Calculated properties

crystal & space group & case & theory & remark & result \\
\hline
a-SiO$_{2}$ (1 OH : 6 Si) with a single Sn interstitial & - & q = +2 e, Fermi level in mid-gap, arithmetic mean over the global-minimum sites of the cells & PBEsol on r²SCAN geometries & not checked against measurements; the glass is a bond-switching model & incorporation energy with respect to bulk Sn 2.02 eV; E$_{sol}$ vs. isolated Sn atom -1.54 eV \\
reaction AlH2(N(CH3)3)* → AlH(N(CH3)3)* + H* on Al-terminated D023-ZrAl3(110) & - & - & r²SCAN+rVV10//rev-vdW-DF2 & the same calculation in rev-vdW-DF2 missed its lab check & activation energy from the adsorbed reactant 0.43 eV \\
amorphous 1:3:6 indium-gallium-zinc oxide & - & O atom (bonded to 2 In and 2 Zn; 2.61 Å from the defect) at an O vacancy holding one H (charge +1; as H on metal; the missing O was bonded to 3 In and 1 Zn; nearest metals In at 2.2 Å, In at 2.5 Å, Zn at 2.5 Å, In at 2.5 Å and In at 3.0 Å) & r²SCAN & not checked against measurements; a learned potential made the glass; without the cell's charged background, about 0.2 eV higher per unit of positive charge; with the core hole its sign may differ & O 1s binding energy shift in the initial-state approximation, relative to the O mean in the pristine film 0.39 eV; ΔE$_{B}$(O 1s, initial state) with respect to the same site in the defect-free cell -0.05 eV \\
ordered Mg$_{0.75}$Cd$_{0.25}$Te & P$\bar{4}$3m, No. 215 & substitutional B impurity at the Cd site, ordered alloy & HSE & - & minimum B–Te interatomic distance in charge state +1 2.34 Å; boron displacement from the lattice site in the +1 charge state 0.03 Å; minimum B–Te interatomic distance in charge state -1 2.40 Å; boron displacement from the lattice site in the -1 charge state 1.66 Å \\
the reaction SiBrI* → SiI* + Br* on Si/Ti-terminated C54-TiSi2(131) (axes a < b < c) & - & - & harmonic transition-state theory on optB88-vdW//rev-vdW-DF2 & the same calculation in rev-vdW-DF2 missed its lab check on barriers; a bond is so stretched that an adsorbate may be little more than its pieces; further bonds break past the saddle & log10(k$_{f}$/s⁻¹) at 200 °C 12.0; log10(k$_{f}$/s⁻¹) at 300 °C 12.1; log10(k$_{f}$/s⁻¹) at 400 °C 12.1 \\
EtCpH adsorbed on Al-terminated NiAl(100) & - & EtCpH: 1-ethylcyclopentadiene & detailed balance with unit sticking on r²SCAN+rVV10//rev-vdW-DF2 & the same calculation in rev-vdW-DF2 missed its lab check on binding energies & log10(k$_{d}$/s⁻¹) for desorption at 200 °C -10.6; log10(k$_{d}$/s⁻¹) for desorption at 300 °C -5.3; log10(k$_{d}$/s⁻¹) for desorption at 400 °C -1.7 \\
gas-phase ligand exchange via proton transfer HfI4 + (CH3)2NNH2 → Hf(CH3N(CH3)NH)I3 + HI & - & - & ωB97M-V//ωB97X-D3(BJ) & this method missed its lab check on activation energies & singlet TS enthalpy at 298 K with respect to the isolated reactants (step 1 of 2) -0.9 kJ mol⁻¹ \\
single rhodium solute atom on a substitutional site 1.8 Å below the (100) surface of iridium & - & - & r²SCAN+rVV10 on rescaled rev-vdW-DF2 geometries & the same calculation in rev-vdW-DF2 missed its lab check on pure metals; the real surface reconstructs, unlike this one & E$_{sub}$ (Rh replacing Ir, solid Rh and Ir as references) -0.07 eV; energy change on moving the impurity to this site from an equivalent site 3.8 Å below the surface 0.03 eV \\
cubic Y2O3 & Ia-3 & Al on Y's site, charge -1, C1 but nearly C2 symmetry, atom: the defect's Al, with 4 O as neighbours & r²SCAN & - & largest wavenumber from the one-atom partial Hessian (rest of the lattice frozen) 440 1/cm; second-highest vibrational wavenumber from the single-atom partial Hessian (all other atoms frozen) 415 1/cm; ν̃_E (softest axis, all other atoms fixed) 392 1/cm \\
GaAs & F-43m & C on Ga's site at the Ga core of the Frank partial of vacancy type, Burgers vector 1/3⟨111⟩, line along ⟨110⟩, fault plane (111), lowest core structure found, one defect per 16.0 Å of line & r²SCAN & this method missed its lab check in Si & E$_{b}$ to the dislocation (q = 0, E$_{b}$ > 0 attractive) 1.86 eV \\
the reaction 3/2 Mo2N(s) + MoCl5(g) → 5/2 MoCl2(s) + 3/2 MoN(s) & - & - & r²SCAN+rVV10//rev-vdW-DF2 & this method missed its lab check, putting depositions too far uphill & ΔE$_{rxn}$ (electronic) -3.51 eV; reaction Gibbs energy at 200 °C with all gaseous species at partial pressures of 1 bar -2.18 eV; reaction Gibbs energy at 300 °C with all gaseous species at partial pressures of 1 bar -1.92 eV; reaction Gibbs energy at 400 °C with all gaseous species at partial pressures of 1 bar -1.67 eV \\
clean α-Al$_{2}$O$_{3}$(1$\bar{1}$02) surface & - & etch step *OH + *OH → *O + H2O(g) (H2O forming from OH and a neighbouring OH; once the site has reacted with 2 HBr), A$_{cell}$ = 1.22 nm² & r²SCAN+rVV10 & not checked against measurements; includes a rearrangement after desorption & desorption energy E$_{des}$ of the volatile product 1.59 eV \\